Simulation summary

AlBN$_2$ (space group Pmm2, No. 25) by DFT (r2SCAN) → electron effective mass 0.48 m₀